Simulation summary

[HSE06] ordered AlP0.5As0.5 (R-3m): atomic volume = 17.0 A^3/atom
[PBEsol] NaBaP (P4/nmm): average electron effective mass = 0.27 m_0
[r²SCAN] SrMn2Sn2 (I4/mmm): formation energy = -0.42 eV per atom
[PBEsol] CaSi2O5 (C2/c), on the lattice of CaGe2O5 (remark: without LO-TO splitting): ω_max(Γ) = 869 cm^-1
[PET-OMAD-S (machine-learned potential)] NaZnSeH (R-3m), +1.5% (11-20) biaxial strain, out-of-plane dimension fixed: strain energy per atom = 1.889 meV/atom, mean biaxial stress (tension positive) = 1.083 GPa
[PBEsol] WTaMoRu (P4mm): compression modulus = 284 GPa
[r²SCAN] MgZn2Te3 (P-4m2): softest optical mode frequency at q = 0 (negative if unstable) = 34.63 cm^-1, mean phonon thermal conductivity κph at a temperature of 300 K = 10.86 W m-1 K-1, in-plane (⊥ c) lattice thermal conductivity at 300 K = 12.04 W m-1 K-1, κl,avg (300 K, no isotope scattering) = 11.23 W m-1 K-1
[r²SCAN] Sc2InAlN4 (Pm), uniaxial strain ε = -2% along [010]: atomic volume = 13.4 A^3/atom
[RS-DDH] KLi2SeCl (I4mm): computed minimum vertical band gap = 4.944 eV
[r²SCAN] Sr2ZnN2 (C2/m): softest optical mode frequency at q = 0 (negative if unstable) = 92.81 cm^-1, mean phonon thermal conductivity κph at a temperature of 300 K = 2.842 W m-1 K-1, κl,avg (300 K, no isotope scattering) = 2.857 W m-1 K-1
[r²SCAN] WTi5 (R32): atomic volume = 16.9 A^3/atom
[PBEsol] ordered Ta0.5Nb0.5Al2 (F-43m), cell parameters taken from ZrNbAl4: density of states within about 0.2 eV of the Fermi energy = 0.705 states/eV per atom, polarization-averaged intraband plasma energy = 4.847 eV, orientation-averaged ρλ product = 10.62 10⁻¹⁶ Ω m²
[PBEsol] ordered In0.75Al0.25Bi (Pm): atomic volume = 36.3 A^3/atom
[rVV10] Ti3Te4S2 (P1): density of states within about 0.4 eV of the Fermi energy = 0.767 states/eV per atom, highest Γ-point phonon frequency of the simulation cell = 344.7 cm^-1
[PET-MAD-S 1.6 (machine-learned potential)] CaOBr (C2/m): Hill shear modulus = 13.08 GPa, VRH Young's modulus = 32.73 GPa, Poisson's ratio (Hill) = 0.251, longitudinal wave speed cL in a polycrystal = 3.441 km/s, polycrystalline shear wave velocity = 1.984 km/s, ΘD (elastic) = 231.8 K
[PET-OMat-S (machine-learned potential)] arsenopyrite-type FeAsTe, uniaxial strain ε = -3% along [010]: atomic volume = 17.9 A^3/atom
[SG4] Cu2HgSnSTe3 (Cm), at 1.5 GPa: density of states within about 0.2 eV of the Fermi energy = 0.072 states/eV per atom
[PBEsol+SOC] Co4Al3Ge (P4/mmm): density of states within about 0.2 eV of the Fermi energy = 0.537 states/eV per atom, maximum atom-resolved spin moment = 0.517 μB, magnitude of the largest atomic orbital magnetic moment = 0.019 μB
[HSE06+BSE] NaBSiS4 (I-4): n(589 nm) with excitonic effects = 2.457
[r2SCAN+D3(BJ)+SOC] ZrHf2S2Se4 (P3m1): average electron effective mass = 0.62 m_0
[PBEsol] Hf2PbSiO8 (Cmm2) (remark: doubtful): static dielectric constant ε0 = 31.3
[PET-OMat-S (machine-learned potential)] InLa2 (I4/mmm): atomic volume = 31.4 A^3/atom
[r²SCAN] Ga3Al2PAs4 (R3m) (remark: without LO-TO splitting): ω_max(Γ) = 386 cm^-1
[LDA] CaSn2 (P-3m1), uniaxial strain ε = +1.5% along [11-20]: strain energy per atom = 0.530 meV/atom, uniaxial stress (+ tensile, − compressive) = 0.470 GPa
[SG4] Li2SnF6 (P-31m): static dielectric constant ε0 = 7.2
[PET-OMat-S (machine-learned potential)] LaPd4Zn (Cmmm), -1.5% biaxial strain parallel to (100): atomic volume = 18.2 A^3/atom
[PET-OMat-S (machine-learned potential)] SnSiC (P-3m1): compression modulus = 90 GPa
[MACE-MPA-0 (machine-learned potential)] Mg4MnSe2Te3 (Imm2) (remark: not the ground state): softest optical mode frequency at q = 0 (negative if unstable) = 38.54 cm^-1
[r²SCAN] Ca2OsO6 (P-3): atomic volume = 11.7 A^3/atom
[TASK] YBiO2S (P3m1): average electron effective mass = 0.63 m_0
[PBEsol] MgGa4P4S (R3m): formation energy = -0.57 eV per atom
[r²SCAN] V6CuAu (Pm-3) (remark: doubtful): net magnetic moment μ = 0.35 μ_B/atom